At the DD-RSH-CAM with spin-orbit coupling level, ordered CdTe0.5Se0.5 (P-4m2) shows an offset of the lowest direct gap above the band gap calculated with DD-RSH-CAM of 0.00 eV.
According to r2SCAN+rVV10, ordered BeSn0.5Si0.5As2 (I-4) has a K_0 of 77 GPa.